First-principles data

## In4Al4SnSiTe8 in P-4, temperature: 600, bands: hse06, carriers: electrons, doping: 19
AMSET without the carriers' screening of phonons (r²SCAN's bands fitted to HSE06's, with spin-orbit coupling) results
n-type Seebeck coefficient S (10¹⁹ cm⁻³, 600 K, AMSET): -207 μV K⁻¹
n-type PF_max at 600 K calculated with AMSET: 5.0 μW/(cm K²)
peak n-type thermoelectric power factor S²σ at 600 K along the most favorable axis, from AMSET: 7.2 μW/(cm K²)
best-to-worst-axis S²σ ratio at 600 K from AMSET, at the electron concentration that maximizes the best-axis S²σ: 2.6
ZT at optimal n-type doping (T = 600 K, assumed κ_L): 0.25

## MoO2F2 in R3c, (10-11) surface
r2SCAN results
γ_surf: 0.16 J m-2

## B2 Ca1 Os1 in Pnma, orthorhombic
r2SCAN results
theoretical density: 8.49 g cm⁻³
energy relative to competing phases: 109 meV per atom
cohesive energy (E_coh): 5.92 eV/atom
density of states at the Fermi level: 0.17 per eV per atom

## Cl4 Cu1 Ga1 in P-42c, tetragonal
r²SCAN+D4 results
total magnetic moment per atom: 0.00 Bohr magnetons per atom

## potassium dichloroiodate in Pnma, orthorhombic
r²SCAN+rVV10 results
shear modulus of elasticity: 6 GPa
Young's modulus: 15 GPa

## Au3 K2 in Immm, orthorhombic
phonons alone in r²SCAN, at 300 K results
electron mean free path λ at 300 K (r2SCAN): 16.3 nm

## Al1 Be6 Cu1 Se8 in P-42m, tetragonal, temperature: 300
r2SCAN results
r2SCAN Boltzmann-transport lattice thermal conductivity κ_l along the best-conducting direction at 300 K: 21.53 W/(m·K)
directionally averaged lattice thermal conductivity κ_l at 300 K for a monoisotopic composition (Peierls–Boltzmann equation, r2SCAN): 22.31 W/(m·K)
relative weight of four-phonon processes in the scattering of heat-conducting phonons at 300 K (r2SCAN Boltzmann transport): 7.5 %
thermal-conductivity-weighted median phonon mean free path at 300 K from r2SCAN BTE calculations: 208.8 nm
lattice contribution to the thermal conductivity along a at 300 K (Boltzmann transport, r2SCAN functional): 21.53 W/(m·K)
lattice thermal conductivity along the b axis at 300 K (BTE, r2SCAN): 21.53 W/(m·K)

## Al1 As1 Be4 Se4 in Cmc2_1, orthorhombic
MPB, on r²SCAN with the gap of HSE06 results
minimum center-to-center spacing of two waveguides at a wavelength of 450 nm: 481 nm

## Pt16Sn16S15 in R3
r2SCAN results
total magnetic moment per atom: 0.00 Bohr magnetons per atom

## Ba4 Bi2 O12 Pb1 Sb1 in R-3, rhombohedral
r2SCAN results
spectral width of the transparent region above the lowest plasmon frequency: 0.91 eV
energy width of the hyperbolic regime: 0.00 eV
C*: 28
L*: 57
color coordinate a*: -3
CIELAB b*: 28

## Au1 Cu1 Dy2 Sr2 Te6 in P2_1/m, monoclinic
HSE06 results
remark: 4f levels left out
theoretical band gap: 1.21 eV

## CaPt3O7 in R-3
HSE06 results
theoretical minimum direct band gap: 2.99 eV